{"formula": "TiN-gated HfO2/SiO2 stack (t_HfO2 = 1.8 nm, t_SiO2 = 0.7 nm, Al ×1 and Zr ×2 in cap plane, VO ×3 in O plane, vacancy ×4 in contact plane)", "xc": "PBEsol rigid separation", "work of separation [J/m²]": 9.54}
{"formula": "MoC/HfO2/SiO2 interface model with HfO2 and SiO2 thicknesses of 1.8 and 0.4 nm, 2 Al in its cap plane and 2 N in its oxygen plane", "xc": "PBEsol", "work of separation [J/m²]": 6.94}
{"formula": "NbN metal gate on 1.4 nm of HfO2 over a 0.8 nm SiO2 interfacial layer (3 N introduced into the oxygen plane, 4 Ti into the contact plane, 4 C into the second plane)", "xc": "PBEsol", "work of separation [J/m²]": 7.03}
{"formula": "Ir Σ5(210) GB + B + Hf", "xc": "PBE", "work of separation [J/m²]": 4.78, "segregation energy [eV per solute]": -1.37, "embrittling potency [eV per solute]": -0.175}
{"formula": "Cu Σ5(310) GB + Zr", "xc": "PBE", "work of separation [J/m²]": 3.25, "embrittling potency [eV per solute]": -1.30, "segregation energy of the least bound solute [eV]": -1.80, "boundary expansion [Å]": 1.11}
{"formula": "type-B CoSi2/Si interface with 1/3 ML B in plane 2 and a doping concentration of 3 × 10²⁰ cm⁻³", "xc": "PBEsol", "work of separation [J/m²]": 3.00}
{"formula": "HfN on 1.8 nm HfO2 and 0.5 nm SiO2, cap plane with 1 Sr, oxygen plane with 2 N", "xc": "PBEsol rigid separation", "work of separation [J/m²]": 6.34}
{"formula": "TaC on 2.5 nm HfO2 and 0.5 nm SiO2, oxygen plane with 3 C, contact plane with 2 W", "xc": "PBE", "work of separation [J/m²]": 8.43}